crystal; symmetry; case; theory; result
RuRh2Pd (11-20) surface; R-3m, #166; 5.4 Å thick layer; r²SCAN+SOC; theoretical band gap Eg 0.00 eV
GaBP2; P3m1, #156; B-site Zn (site 2 of 2), site fraction 1/8; r²SCAN; "unit-cell parameter a 3.538 angstrom; cell length c 11.94 angstrom; average distance from the dopant site to its 4 nearest neighbors 2.277 angstrom; change in cell volume per atom 2.588 %"
Sr2HfS4; Pbam, #55; -; rev-vdW-DF2; theoretical band gap Eg 1.54 eV
Cs2BaCdAs2; P-4m2; -; GGA-PBEsol; B0 21 GPa
Y5Zr3N8; R-3m, #166; neutral N vacancy (next to 3 Y and 3 Zr), 32-atom supercell, referenced to the pure elements; GGA-PBEsol; defect formation energy 4.03 eV
Mn3Cu4Ge2 (10-10) surface; P-62m, #189; 12.0 Å thick layer; GGA-PBEsol; workfunction 4.39 eV
Zr8OsRu; P-1, #2; -; LDA; theoretical band gap Eg 0.00 eV
MgCd4SeTe4; Cm, #8; -; r²SCAN; "theoretical width of the largest electronic gap close to EF 1.368 eV; theoretical energy gap between occupied and unoccupied states 1.368 eV"